First-principles data

Calculations on Bi6O8S (R-3) with r²SCAN shifted to the HSE06 gap yield a n⊥c (λ = 589 nm) of 2.61 and a n (E ∥ c, λ = 589 nm) of 2.64.